Formula  Case  Method  Remark  Reaction threshold energy from thermochemistry at 0 K [eV]
electron-induced cleavage of a free Si(SiH3)2 molecule into neutral Si(SiH3), the SiH3⁺ fragment ion and 2 outgoing electrons  -  r²SCAN-D4//ωB97X-D3(BJ)  not checked against measurements  10.88
the gas-phase dissociative ionization e⁻ + GaFI → GaI + F⁺ + 2 e⁻  -  CCSD(T)//ωB97X-D3(BJ)  not checked against measurements  20.59
electron-impact fragmentation of BF3(OH2) gas into the cation BF2(OH2)⁺ and the atomic anion F⁻  -  B2GP-PLYP-D3(BJ)//ωB97X-D3(BJ)  not checked against measurements  9.68
gas-phase negative ion formation via e⁻ + SeF6 → SeF5 + F⁻  -  ωB97M-V//ωB97X-D3(BJ)  not checked against measurements  0.29
gas-phase dissociative ionization e⁻ + InMe2(OH2) → InMe2 + H2O⁺ + 2 e⁻  -  ωB97M-V//ωB97X-D3(BJ)  not checked against measurements  12.78
the gas-phase dissociative electron attachment e⁻ + tBuNH2 → (CH3)2CNH2⁻ + CH3  parent molecule: tert-butylamine  PBE0-D3(BJ)//ωB97X-D3(BJ)  not checked against measurements  3.67
gas-phase TiF⁺ production via e⁻ + TiF(NH3) → TiF⁺ + NH3 + 2e⁻  -  PBE0-D3(BJ)//ωB97X-D3(BJ)  not checked against measurements; a ground state's spin is unsure  7.98
gas-phase dissociative ionization e⁻ + ZnMe(OiPr) → Zn(OiPr) + CH3⁺ + 2 e⁻  -  r²SCAN-D4//ωB97X-D3(BJ)  not checked against measurements  13.14
gas-phase dissociative electron attachment e⁻ + SiMe3(NiPr2) → SiMe3⁻ + NiPr2  -  PBE0-D3(BJ)//ωB97X-D3(BJ)  not checked against measurements  2.99
B⁻ + H2O channel in DEA to B(OH2) in the gas phase  -  CCSD(T)//ωB97X-D3(BJ)  not checked against measurements; the neutral has a lower form  -0.12
gas-phase dissociative ionization e⁻ + Ge(allyl)Me3 → Ge(allyl)Me2 + CH3⁺ + 2 e⁻  -  PBE0-D3(BJ)//ωB97X-D3(BJ)  not checked against measurements  13.30
gas-phase dissociative electron attachment e⁻ + TiMeCl3 → TiMeCl2 + Cl⁻  -  ωB97M-V//ωB97X-D3(BJ)  not checked against measurements; unsure, as CCSD(T) disagrees  0.44
ion-pair dissociation of gaseous RhCl into Rh⁺ and Cl⁻ by electron impact  -  B2GP-PLYP-D3(BJ)//ωB97X-D3(BJ)  not checked against measurements; an atom's spin-orbit lowering may be too small  7.36
process FSO3H(g) + e⁻ → SO2(OH)(g) + F⁺(g) + 2e⁻  parent molecule: fluorosulfonic acid  r²SCAN-D4//ωB97X-D3(BJ)  not checked against measurements  21.93
gas-phase dissociative ionization e⁻ + AlH(NEtMe) → AlH⁺ + NEtMe + 2 e⁻  -  PBE0-D3(BJ)//ωB97X-D3(BJ)  not checked against measurements  10.62
the gas-phase dissociative ionization e⁻ + CHFClBr → CHFBr + Cl⁺ + 2 e⁻  -  B2GP-PLYP-D3(BJ)//ωB97X-D3(BJ)  this method's mean absolute error is over its lab check's limit  16.22
RuOCl2⁺ formation from gas-phase RuO2Cl2 (e⁻ + RuO2Cl2 → RuOCl2⁺ + O + 2e⁻)  -  CCSD(T)//ωB97X-D3(BJ)  not checked against measurements; some of this molecule's thresholds have a large triples correction  13.69
the gas-phase dissociative ionization e⁻ + Ge(NH2)3 → Ge(NH2)2⁺ + NH2 + 2 e⁻  -  r²SCAN-D4//ωB97X-D3(BJ)  not checked against measurements  9.98
gas-phase dissociative electron attachment e⁻ + CF2=CFCH=CH2 → CH2CCFCF2⁻ + H  parent molecule: 1,1,2-trifluoro-1,3-butadiene  PBE0-D3(BJ)//ωB97X-D3(BJ)  not checked against measurements  3.03
gas-phase EI fragmentation SeO2Br2 + e⁻ → [SeO2Br]⁺ (rearrangement ion) + Br + 2e⁻  -  CCSD(T)//ωB97X-D3(BJ)  not checked against measurements  10.44
process GeCl(NH2)3(g) + e⁻ → Ge(NH2)3(g) + Cl⁺(g) + 2e⁻  -  ωB97M-V//ωB97X-D3(BJ)  not checked against measurements  17.26
process SnBr4(g) + e⁻ → SnBr3(g) + Br⁺(g) + 2e⁻  -  B2GP-PLYP-D3(BJ)//ωB97X-D3(BJ)  not checked against measurements  14.60
gas-phase dissociative ionization e⁻ + MoCp(NH2)2 → Mo(NH2)2⁺ + Cp + 2 e⁻  -  PBE0-D3(BJ)//ωB97X-D3(BJ)  not checked against measurements; a ground state's spin is unsure  10.15
gas-phase ion-pair formation e⁻ + MoCpH(CO)2 → MoCp(CO)2⁺ + H⁻ + e⁻  -  r²SCAN-D4//ωB97X-D3(BJ)  not checked against measurements; a ground state's spin is unsure  9.01
gas-phase negative ion formation via e⁻ + HfF2(OH) → HfF(OH) + F⁻  -  r²SCAN-D4//ωB97X-D3(BJ)  not checked against measurements  3.66
gas-phase dissociative electron attachment e⁻ + Mo(NtBu)2Me → Mo(NtBu)Me + NtBu⁻  -  PBE0-D3(BJ)//ωB97X-D3(BJ)  not checked against measurements; the double hybrid and the other functionals disagree  4.41
gas-phase dissociative ionization e⁻ + ZnMe(O2CH) → Zn(O2CH) + CH3⁺ + 2 e⁻  -  PBE0-D3(BJ)//ωB97X-D3(BJ)  not checked against measurements  13.02
gas-phase negative ion formation via e⁻ + CF2ClI → CF2Cl + I⁻  -  CCSD(T)//ωB97X-D3(BJ)  not checked against measurements  -0.89
SbCl2(PH3)⁺ formation from gas-phase SbCl3(PH3) (e⁻ + SbCl3(PH3) → SbCl2(PH3)⁺ + Cl + 2e⁻)  -  ωB97M-V//ωB97X-D3(BJ)  not checked against measurements  10.21
gas-phase negative ion formation via e⁻ + SnF2Cl → SnFCl + F⁻  -  B2GP-PLYP-D3(BJ)//ωB97X-D3(BJ)  not checked against measurements  -0.71
gas-phase ion-pair formation e⁻ + Ge(dmamp)2 → Ge(dmamp)⁺ + dmamp⁻ + e⁻  dmamp: 1-dimethylamino-2-methyl-2-propoxo  PBE0-D3(BJ)//ωB97X-D3(BJ)  not checked against measurements  7.30
electron-impact fragmentation of ReO2(OH) gas into the cation ReO(OH)⁺ and the atomic anion O⁻  -  CCSD(T)//ωB97X-D3(BJ)  not checked against measurements; some of this molecule's thresholds have a large triples correction  13.99